Calculated properties

Hf₂Se₃TaTe₃ [P1] was studied in BEEF-vdW, where its average DOS within approximately ±0.4 eV of the Fermi level equals 0.407 states/eV per atom.
Hf₂N₅Ti₂V [R-3m] was studied in GGA-PBEsol, where its average DOS within approximately ±0.4 eV of the Fermi level equals 0.474 states/eV per atom, its G_VRH equals 174.2 GPa, its polycrystalline Young's modulus (Hill) equals 436.2 GPa, its C11 equals 504.6 GPa, its C12 equals 164.0 GPa and its C13 equals 205.4 GPa.
Within optB88-vdW, the neutral point defect Va_Zr (next to 3 Hf, 12 Zn and 1 Zr) in ordered Hf₀.₂₅Zr₀.₇₅Zn₂ [P3m1] (36-atom supercell) is found to have an average DOS within approximately ±0.4 eV of the Fermi level of 0.866 states/eV per atom.
Within rMS-RPBEl, Fe2Co3 [P-6m2] is found to have an average DOS within approximately ±0.4 eV of the Fermi level of 0.976 states/eV per atom, a near-EF spin polarization of -66.37 % and a largest single-site spin moment (m_max) of 2.625 μ_B.
Nb5WCN5 [Cm] was studied in r2SCAN+SOC, where its average DOS within approximately ±0.4 eV of the Fermi level equals 0.203 states/eV per atom.
Se substituting for Te (site 1 of 3) in Sc4STe5 [P-1] (1 in 15) was studied in r2SCAN+SOC, where its average DOS within approximately ±0.4 eV of the Fermi level equals 0.200 states/eV per atom.
Within r2SCAN+D4+SOC, Ba2Ga3Si [Fmmm] is found to have an average DOS within approximately ±0.4 eV of the Fermi level of 0.425 states/eV per atom.
Within MGGAC, Ti2C [I41/amd] is found to have an average DOS within approximately ±0.4 eV of the Fermi level of 0.489 states/eV per atom.
CaInLa₂O [P2/m] was studied in MGGAC, where its average DOS within approximately ±0.4 eV of the Fermi level equals 0.500 states/eV per atom.
TiSi4TaC6 [P3m1] was studied in DFT-LDA, where its average DOS within approximately ±0.4 eV of the Fermi level equals 0.181 states/eV per atom.
Within HISS, Ta2Mo3S5Se5 [Cm] is found to have an average DOS within approximately ±0.4 eV of the Fermi level of 0.241 states/eV per atom.
Within DFT-LDA, As substituting for Al in V3Al [Pm-3n] (25% As) is found to have an average DOS within approximately ±0.4 eV of the Fermi level of 1.367 states/eV per atom, a total spin moment ms of the cell of 0.000 μ_B and a largest single-site spin moment (m_max) of 0.000 μ_B.
Within HSE, the point defect Se_Te (site 1 of 3) in a sheet of Ta₂Te₃ (1 in every 18 substituted) is found to have an average DOS within approximately ±0.4 eV of the Fermi level of 0.191 states/eV per atom.
Within MS0, the point defect Sb_Pd (site 2 of 2) in D022 InPd₃ (dopant: Sb, 16.7%) is found to have an average DOS within approximately ±0.4 eV of the Fermi level of 0.383 states/eV per atom.
Within GGA-PBEsol, the neutral point defect Cᵢ in CoV₅ [Cmmm] (36-atom supercell) is found to have an average DOS within approximately ±0.4 eV of the Fermi level of 1.046 states/eV per atom.
The neutral point defect Nᵢ in Ga₂Mg₄N [I4₁/amd] (28-atom supercell) was studied in rev-vdW-DF2, where its average DOS within approximately ±0.4 eV of the Fermi level equals 0.201 states/eV per atom.
A vanadium-on-Ti substitution (site 2 of 2) in CSnTi₃ [C2/m] (1 in every 18 substituted) was studied in GGA-PBEsol, where its average DOS within approximately ±0.4 eV of the Fermi level equals 0.980 states/eV per atom.
Within r2SCAN+SOC, the neutral point defect Zr_Al (next to 5 Al, 8 Cu and 1 Zr) in Al₅Cu₇Zr [Cm] (26-atom supercell) is found to have an average DOS within approximately ±0.4 eV of the Fermi level of 0.325 states/eV per atom.
Within GGA-PBEsol, a neutral Pt vacancy in CoPtNi6 [P4/mmm] (32-atom cell) is found to have an average DOS within approximately ±0.4 eV of the Fermi level of 1.390 states/eV per atom, a near-EF spin polarization of -63.26 %, a total spin moment ms of the cell of 23.88 μ_B and a largest single-site spin moment (m_max) of 1.881 μ_B.
The neutral point defect Va_Zr in Al₃VZr₂ [R-3m] (24-atom supercell) was studied in GGA-PBEsol, where its average DOS within approximately ±0.4 eV of the Fermi level equals 0.814 states/eV per atom, its near-EF spin polarization equals -0.16 % and its largest single-site spin moment (m_max) equals 0.190 μ_B.
As₂ScY₂ [P4/mbm] was studied in AM05, where its average DOS within approximately ±0.4 eV of the Fermi level equals 0.760 states/eV per atom.
The neutral point defect Baᵢ in AlAu₄Ba₂Ge₃ [P-4m2] (30-atom supercell) was studied in GGA-PBEsol, where its average DOS within approximately ±0.4 eV of the Fermi level equals 0.429 states/eV per atom.
Within optB86b-vdW, MoRu₂Si₃Zr₃ [Cm] is found to have an average DOS within approximately ±0.4 eV of the Fermi level of 0.394 states/eV per atom.
Within DFT-LDA, a neutral Sb-on-Te antisite (site 1 of 2) in La8SnSb3Te4 [R-3m] (32-atom cell) is found to have an average DOS within approximately ±0.4 eV of the Fermi level of 0.344 states/eV per atom.